Simulation summary

- interstitial-type H defect near the interface of an orthorhombic HfO2(100) layer on non-crystalline SiO2, 0.8 Å into the amorphous SiO2 from interface 2, bonded to 1 O at charge +1, bonded to 2 Hf at charge -1, Fermi level at the VBM of orthorhombic HfO2, against H2 molecules: r2SCAN meta-GGA (remark: one site in one model; its depth differs with its charge; not checked against measurements) formation energy (charge -1) 4.57 eV
- MoH2(cyclo[CCHCHCHCH])Cp adsorbed on Si-terminated hexagonal MoSi2(10-11): rev-vdW-DF2 (remark: this method missed its lab check) formation energy (against Mo(s), CH4(g) and H2(g)) 9.52 eV
- CH3C(CH2)CC(CH2)CH3 adsorbed on the Ru (10-11) facet: RPBE//rev-vdW-DF2 (remark: the same calculation in rev-vdW-DF2 missed its lab check) formation energy (against CH4(g) and H2(g)) 6.75 eV
- interstitial C near SiO2 on the (0001) and (000-1) faces of 4H-SiC, 4.5 Å into the amorphous SiO2 from interface 2, the C face, (000-1), of 4H-SiC against SiO2, bonded to 1 O + 1 Si at charge +2, bonded to 1 O + 2 Si at charge -2, Fermi level at the VBM of 4H-SiC, against graphite: HISS (remark: one site in one model; not converged with the cell's size; not checked against measurements) formation energy (charge -1) 7.82 eV
- O interstitial in amorphous In-Ga-Zn-O (In:Ga:Zn = 3:1:1), at a site where it rests at charge 0 as a peroxide ion, with O bonded to In at 2.16 Å, In at 2.19 Å, and O bonded to In at 2.16 Å, In at 2.19 Å, Zn at 2.48 Å, Fermi level at the conduction band minimum, against ½O2: r2SCAN meta-GGA (remark: a learned potential made the glass; not checked against measurements, and a related check on crystals missed; a single hole may be bound too weakly; one site in one model) formation energy (charge -1) 0.26 eV
- fluorine interstitial (F_i) in amorphous In-Zn oxide with In:Zn = 2:1, fluoride site in the -1 state, cation–F distances 2.04 Å (Zn), 2.25 Å (In), 2.26 Å (Zn), EF at the CB edge, vs. ½F2: HISS (remark: a learned potential made the glass; not checked against measurements; one site in one model) formation energy (charge -1) -3.28 eV
- IrCl(CO) on CO-precovered Ir(111) (3.9 CO/nm²), cell cross-section 1.03 nm^2: rev-vdW-DF2 (remark: this method missed its lab check on clean surfaces) formation energy (against Ir(s), CH4(g), H2O(g), HCl(g) and H2(g)) 1.18 eV, change in adsorption energy from the clean surface (positive if weaker) 0.31 eV
- CH3C(CH)NCHCHNC(CH2)CH3/NiAl(110) with mixed Al/Ni termination: RPBE//rev-vdW-DF2 (remark: the same calculation in rev-vdW-DF2 missed its lab check) formation energy (against CH4(g), NH3(g) and H2(g)) 11.97 eV